PBE+D4 gives In$_{6}$N$_{5}$P in P3m1 a density of electronic states g(E) within roughly 0.4 eV on either side of the Fermi level of 0.066 states/eV per atom.
optB86b-vdW predicts that ZrNbN$_{2}$ in R$\bar{3}$m has a density of electronic states g(E) within roughly 0.4 eV on either side of the Fermi level of 0.367 states/eV per atom.
DFT-PBEsol predicts that Ta3Zr2CrN6 in P3m1 (on the lattice of Ta3Mo2CrN6) has a density of electronic states g(E) within roughly 0.4 eV on either side of the Fermi level of 0.410 states/eV per atom.
rVV10 gives FeCl2 in C2/m (on the lattice of MnCl2) (remark: doubtful) a density of electronic states g(E) within roughly 0.4 eV on either side of the Fermi level of 0.889 states/eV per atom.